1. α-cristobalite SiO2(101) with 4.9 NH2 per nm², band of the rock of NH2 bonded to Si (4 modes per cell) at the reacting site after the step N-H* + HfCl4 → N-HfCl3* + HCl, 1.6 nm² cell: r2SCAN+rVV10 (remark: such values missed their lab check in r2SCAN+rVV10; one of several forms of this termination; the product may have lower forms; less sure, as it couples to atoms that were held) intensity-weighted mean harmonic frequency 865 cm⁻¹, harmonic wavenumber after deuteration (H → D) 653 cm⁻¹
2. Si(100)-(2×1), with one H on each dimer atom, band of the rock of CH3 bonded to C (mixed with the rock of CH2 bonded to two C; rock of CH2 bonded to C and Si; the 3rd highest in wavenumber of 3 such; one mode per cell) at the reacting site after the step Si-H* + Si(nPr)Cl3 → Si-Si(nPr)Cl2* + HCl, 1.2 nm² cell: PBEsol (remark: the product may have lower forms) wave number (harmonic) 765 cm⁻¹